First-principles data

crystal; symmetry; system; theory; remark; result
RhAl; Pm-3m; interstitial S, most stable site, S next to 2 Al and 4 Rh, S taken from S2 gas; DFT (r2SCAN); "not checked against measurements; the small cell strains the interstitial, raising its energy"; "dissolution energy neglecting zero-point vibrations 5.13 eV; dissolution energy including zero-point vibrational energy 5.18 eV"
Ni2Si; Pnma; interstitial Zn atom (Zn_i); PBEsol on r²SCAN geometries; "not checked against measurements; it pushes an atom of Si off its site"; heat of solution of Zn from bulk zinc 3.81 eV
Ti atom inserted into amorphous In2O3; -; +4 charge state, Fermi level at the middle of the gap, averaged over supercells using the most stable site in each; r²SCAN+rVV10 on r²SCAN geometries; "not checked against measurements; a learned potential made the glass"; "incorporation energy with respect to bulk Ti -9.80 eV; solution energy referenced to the isolated Ti atom -14.67 eV"
an extra Ir atom in amorphous MgAl2O4; -; charge +1, Fermi level at mid-gap, mean over cells' lowest sites; r²SCAN+rVV10 on r²SCAN geometries; "not checked against measurements; a learned potential made the glass"; "incorporation energy with respect to bulk Ir 4.08 eV; solution energy referenced to the isolated Ir atom -3.50 eV"
Ti5Si3; P6_3/mcm; He bound to the Ti vacancy, lowest among symmetry-inequivalent Ti sites, He coordinated by 8 Ti + 6 Si, incl. vacancy formation, μ(He) from gaseous He, μ(Ti) from elemental Ti; RPBE on rescaled r²SCAN geometries; not checked against measurements; "dissolution energy neglecting zero-point vibrations 4.15 eV; dissolution energy with r2SCAN zero-point correction 4.23 eV"
Al3Ti; I4/mmm; interstitial P atom (P_i), ground-state site, P next to 5 Al and 4 Ti, Al displaced from lattice positions, reference P2(g); r²SCAN+rVV10 on rescaled r²SCAN geometries; not checked against measurements; "dissolution energy neglecting zero-point vibrations 0.29 eV; dissolution energy with r2SCAN zero-point correction 0.32 eV"
TiSi2; Cmcm; K on Si's site, the lowest of the inequivalent sites, rich limits set by the pure elements or spontaneous vacancies, ignoring other compounds; optB86b-vdW on r²SCAN geometries; not checked against measurements; "K impurity formation energy in the Ti-rich limit, referenced to bulk K 4.21 eV; K impurity formation energy in the Si-rich limit, referenced to bulk K 5.06 eV"
Ti2CN; I41/amd; Sb on N's site, an ordered alloy; RPBE on r²SCAN geometries; not checked against measurements; solution energy of Sb relative to bulk Sb and N2 8.90 eV
TiN; Fm-3m; Cr atom occupying a Ti lattice site (CrTi), rich limits from the elemental reference phases or the onset of spontaneous vacancy formation, neglecting secondary compound phases; DFT (r2SCAN); not checked against measurements; "Cr impurity formation energy in the Ti-rich limit, referenced to bulk Cr 1.58 eV; Cr impurity formation energy in the N-rich limit, referenced to bulk Cr -0.63 eV"
Ir atom inserted into amorphous Si4O5N2; -; -1 charge state, Fermi level at the middle of the gap, averaged over supercells using the most stable site in each; DD-PBE0 on r²SCAN geometries; "not checked against measurements; a learned potential made the glass"; solution energy referenced to the isolated Ir atom -3.10 eV
W; Pm-3n; Ta on a lattice site (TaW), most favorable crystallographically distinct site; PBEsol on r²SCAN geometries; not checked against measurements; heat of solution of Ta from bulk tantalum -0.25 eV
an extra Rh atom in amorphous Hf2Si2O5N2; -; charge -1, Fermi level at mid-gap, mean over cells' lowest sites; DFT (r2SCAN); "not checked against measurements; a learned potential made the glass"; "incorporation energy with respect to bulk Rh 2.25 eV; solution energy referenced to the isolated Rh atom -3.15 eV"
NiSi2; Fm-3m; Re atom occupying a Si lattice site (ReSi), rich limits from the elemental reference phases or the onset of spontaneous vacancy formation, neglecting secondary compound phases; optB86b-vdW on r²SCAN geometries; not checked against measurements; "Re impurity formation energy in the Ni-rich limit, referenced to bulk Re 0.90 eV; Re impurity formation energy in the Si-rich limit, referenced to bulk Re 1.40 eV"
MoN; Pnma; interstitial Rh atom (Rh_i); DFT (r2SCAN); "not checked against measurements; the perfect host can distort, which makes this less sure"; heat of solution of Rh from bulk rhodium 7.60 eV
Ta4N3; I4/mmm; Mg on Ta's site, vacancy-ordered rock-salt structure, the lowest of the inequivalent sites; optB86b-vdW on r²SCAN geometries; not checked against measurements; heat of solution of magnesium (references: bulk Mg and bulk Ta) -0.05 eV
Mo2C; Pbcn; Sn atom occupying a Mo lattice site (SnMo); PBEsol on r²SCAN geometries; not checked against measurements; heat of solution of tin (references: bulk Sn and bulk Mo) 3.10 eV